compound & space group & case & functional & result \\
\hline
MgV₂O₅ & Pmmn, No. 59 & - & r2SCAN+U & largest local moment 0.72 μ_B; magnetisation μ0M 0.00 T; FM stabilisation energy against the most favourable competing order -7 meV per magnetic atom \\
Ti8C5 & R-3m & (01-12) surface & r2SCAN & γ_surf 2.08 J/m² \\
GeV₃O₉ & P4/ncc, No. 130 & - & r2SCAN+U & shear modulus 27 GPa; elastic modulus (E) 56 GPa \\
MnFeAl₁₂ & Amm2, No. 38 & - & r2SCAN & bulk modulus B0 104 GPa \\
FeCuZn & P4/nmm, No. 129 & - & r2SCAN & largest local moment 2.75 μ_B; magnetisation μ0M 0.00 T; unsigned degree of spin polarisation at EF 0.00 %; FM stabilisation energy against the most favourable competing order -23 meV per magnetic atom \\
Sr₂CaP₄ & Fdd2, No. 43 & (010) surface plane & r2SCAN & γ_surf 0.58 J/m² \\
hexagonal zirconium monoxide & P6̄2m, No. 189 & - & r2SCAN & shear modulus 127 GPa; elastic modulus (E) 317 GPa \\
MnGaGe & P4/nmm & - & r2SCAN & ρ 6.75 g/cm³; energy relative to the most stable decomposition products 41 meV atom⁻¹; cohesive energy per atom 3.43 eV atom⁻¹; electronic density of states at the Fermi level N(EF) 0.43 per eV per atom \\
Pm₄Si₃ & I4̄3d, No. 220 & (321) surface plane & r2SCAN & γ_surf 1.19 J/m² \\
Sr3Cu2Sc2O5S2 & I4/mmm & - & r2SCAN & total magnetic moment per atom 0.00 μ_B/atom \\
Bi₃SbS₆ & P2₁/m, No. 11 & (100) surface plane & r2SCAN+rVV10 & γ_surf 0.28 J/m² \\
Al₃O₃N & R3̄m, No. 166 & - & AFQMC on cohesion (with the RPA's size correction) & AFQMC atomization energy per atom 6.23 eV atom⁻¹; correlation share of E_coh 31 % \\
AgMgGaSe₃ & C222₁, No. 20 & light: 520, lifetime: 1, gap: HSE06, bands: semilocal & a photovoltaic cell's simulation (drift-diffusion, with HSE06's gap and AMSET on r2SCAN's bands) & laser power converter efficiency at a wavelength of 520 nm 51.6 %; PV cell open circuit voltage under laser light (λ = 520 nm) 1.57 V; short-circuit current per unit incident power under 520 nm laser illumination 388 mA/W; FF under 520 nm laser irradiation 85 % \\
stannite Cu₂BeSnS₄ & - & - & r2SCAN+rVV10 & ρ 4.39 g/cm³; energy relative to the most stable decomposition products 25 meV atom⁻¹; cohesive energy per atom 4.11 eV atom⁻¹ \\
LiGdZn₂Ge₂ & P6₃/mmc, No. 194 & - & r2SCAN & formation energy per atom -0.51 eV atom⁻¹ \\
Hf₄CoAg & P4/mmm, No. 123 & - & r2SCAN+DMFT at 600 K with a fixed double counting, paramagnetic & gap in the paramagnetic DMFT spectral function 0.0 eV; m*/m_band (DMFT) 1.39; DMFT Sommerfeld coefficient per mole of formula units 13.5 mJ/(mol K²); instantaneous local moment (DFT+DMFT) 1.451 μ_B; DMFT local moment m_loc on long timescales 0.43 μ_B \\
SrBi₂Se₄ & R3̄m, No. 166 & - & rev-vdW-DF2 & ρ 6.60 g/cm³; energy relative to the most stable decomposition products 29 meV atom⁻¹ \\
Ca₃Ir₂Ge₃ & Cmcm, No. 63 & - & HSE06 & calculated band gap Eg 0.00 eV \\
TiNbB₂ & Amm2, No. 38 & - & r2SCAN & bulk modulus B0 244 GPa \\
InNbO₃ & Fd3̄m, No. 227 & - & HSE06 & calculated band gap Eg 0.00 eV \\
K₃YSb₂O₆ & P3̄m1, No. 164 & - & r2SCAN & ρ 4.04 g/cm³; energy relative to the most stable decomposition products -52 meV atom⁻¹; cohesive energy per atom 4.58 eV atom⁻¹ \\
Nb₂Ni₃Ge & P6₃/mmc, No. 194 & - & r2SCAN & shear modulus 109 GPa; elastic modulus (E) 280 GPa \\
Dy6CoTe2 & Amm2 & - & r2SCAN & V/N 26.2 Å³ per atom \\
EuGa4 & I4/mmm & (100) surface & r2SCAN & γ_surf 0.78 J/m² \\